First-principles data

When the gas-phase ion-pair formation e⁻ + InMe2(OiPr) → InMe(OiPr)⁺ + CH3⁻ + e⁻ is calculated with PBE0-D3(BJ)//ωB97X-D3(BJ) (remark: not checked against measurements), the thermochemical threshold energy at 0 K is 8.94 eV.
When a gain peak (mostly the antisymmetric C-H stretch of CH3 bonded to C) in the infrared difference spectrum (after less before, reacting groups only, field normal to the surface, 20 cm-1 line width) of the step O-H* + Si(nPr)Cl3 → O-Si(nPr)Cl2* + HCl on amorphous SiO2 surface carrying 4.1 × 10¹⁴ OH/cm² (slab model with a cell area of 1.5 nm²) is calculated with r²SCAN+rVV10 (remark: such values missed their lab check in r2SCAN+rVV10; one small patch, and a learned potential made the glass; the product may have lower forms), the harmonic wavenumber is 3099 cm-1.
We ran RPBE-D3//r²SCAN+rVV10 on the WF6 + bare wurtzite ZnO(10-10) system (molecular adsorbate, areal density 0.75 nm⁻²) (remark: not checked against measurements; a bond of the surface opens) and found that its adsorption energy (negative if bound) is -1.39 eV.
When gaseous PhCOOH⁻ (doublet, anion of: benzoic acid) is calculated with ωB97X-D3(BJ), the Hirshfeld spin population on the OH group is 0.03, the lowest Hirshfeld spin population on one C atom that bears no H is 0.13, the highest Hirshfeld spin population on one C atom that bears no H is 0.17, the Hirshfeld spin population on the O atom that bears no H is 0.14, the lowest Hirshfeld spin population on one CH group is -0.01 and the highest Hirshfeld spin population on one CH group is 0.25.
We ran harmonic transition-state theory on rev-vdW-DF2 on the reaction Ti(N(CH3)2)CpN* + H* → TiCpN* + HN(CH3)2* on N/Ti-terminated TiN(100) (remark: this method missed its lab check on barriers; the saddle is only one stage's, and another may be higher; a lower minimum than the products' lies just after the saddle; DFT didn't follow the whole path) and found that its log10 of the backward rate constant in s⁻¹ (300 °C, per site at unit coverages) is 7.9.
We ran r²SCAN-D4//ωB97X-D3(BJ) on dissociative electron capture by SiH2(OH)2 in the gas phase giving SiH2(OH) + OH⁻ (remark: not checked against measurements) and found that its thermochemical threshold energy at 0 K is 3.74 eV.
We ran PBE0-D4//rev-vdW-DF2 on the sublimation Hf2(dmap)2(OiPr)6(s) → Hf2(dmap)2(OiPr)6(g) (hypothetical P-1 molecular crystal with the packing of its Zr counterpart, primitive cell with Z = 2, disorder represented by an ordered model) (remark: the same calculation in rev-vdW-DF2 missed its lab check on differences between like compounds) and found that its static sublimation energy (no vibrations) is 128.8 kJ/mol, its sublimation enthalpy at 298 K (estimated as the static energy minus 2RT) is 123.9 kJ/mol and its D4 dispersion part of the static sublimation energy is 158.9 kJ/mol.
When the reaction cyclo[C(CC)CHCHC(CH2)CHCH]* + O* → cyclo[C(CC)CHCHC(CH)CHCH]* + OH* on Ru(0001) is calculated with rev-vdW-DF2, the C-H distance in the transition state (breaking bond) is 1.48 Å, the H-O distance in the transition state (forming bond) is 1.25 Å, the magnitude of the transition state's imaginary frequency (rigid slab) is 1574 cm-1, the net Bader charge on the adsorbate in the transition state is -1.93 e and the zero-point correction to the forward barrier is -0.17 eV.
When an In atom (bonded to 5 O; to 7 O without the defect; 3.91 Å from the defect) at an O vacancy holding two H (charge +2; as one H on metal and a hydroxyl; the missing O was bonded to 1 In and 2 Ga; nearest metals In at 1.8 Å, Ga at 1.8 Å, Ga at 2.7 Å, Ga at 2.9 Å and Ga at 3.5 Å) in non-crystalline In-Ga oxide of metal composition In:Ga = 3:1 is calculated with DFT (r2SCAN) (remark: such values missed their lab check, which had only other elements; a learned potential made the glass), the quadrupole coupling C_Q of ¹¹⁵In is -220 MHz and the field-gradient asymmetry η is 0.41.
We ran HSE06 on r²SCAN geometries on a Ga atom (bonded to 4 O; to 5 O without the defect; 2.88 Å from the defect) at interstitial H (charge -1; as a hydroxyl; nearest metals Zn at 2.2 Å, Zn at 2.4 Å, In at 2.8 Å, Ga at 2.9 Å and Zn at 3.1 Å) in amorphous form of InGaZnO4 (remark: such values missed their lab check; a learned potential made the glass; metals trap two of the electrons, and in HSE06 such forms are almost never as stable as charge +1; includes a lasting rearrangement of the glass) and found that its quadrupole coupling C_Q of ⁷¹Ga is 6.0 MHz.
When an O atom (bonded to H and C, and to Mo of the surface) of intact adsorbed CF3COOH on bare Mo(110) (coverage 0.89 per nm²) is calculated with RPBE ΔSCF on r²SCAN+rVV10 geometries (remark: its lab check passed, but had no case like this), the core-level O 1s binding energy (from the Fermi level, calibrated to one measured line) is 533.30 eV.
When S substituting for Co at the Σ9 (221)[1-10] symmetric tilt grain boundary in fluorite CoSi2 (solute coverage 2.36 atoms/nm²) is calculated with PBEsol + Landauer transport (remark: the same calculation in r2SCAN missed its lab check on pure metals' clean boundaries; the solute hardly binds there; the solute's site lies off the boundary plane; the solute changed the boundary's structure; may not be converged), the specific resistance added to the clean boundary's is 0.85 fΩ m², the specific resistance is 2.75 fΩ m², the mean electron reflection probability is 69.2 % and the Landauer conductance per area is 0.2521 ×10¹⁵ S/m².